* rhombohedral Bi2MgTiO6 (No. 146): DFT-r2SCAN K0 99 GPa
* monoclinic NaYZrS4 (No. 10): DFT-r2SCAN K0 35 GPa
* MgZr4O9 (C2/m): DFT-r2SCAN K0 171 GPa
* tetragonal AlSbO4 (No. 82): DFT-r2SCAN K0 17 GPa